First-principles data

Calculations on Al7Li (space group Fm-3m, #225) with PBEsol yield a logarithmic average phonon frequency ω_log of 25.6 meV, an intrinsic London penetration depth of 26 nm, a superconducting coherence length in the clean limit of 1680 nm and an electron–phonon coupling constant times mean square phonon energy of 352 meV².